Formula, Symmetry, Theory, Reciprocal of the direction-averaged inverse hole effective mass [m_e]
tetragonal Au2 Cl6 Cs1 Li1, "I-4m2, No. 119", r²SCAN, 0.198